Computed values

Within DFT (r2SCAN), Y at the bcc Mo Σ5 (210)[001] symmetric tilt GB (one solute per 0.89 nm² of GB, occupying the most loosely packed Mo site) (remark: this method missed its lab check) is found to have a segregation energy from a substitutional site in bulk Mo (negative if bound) of -1.49 eV.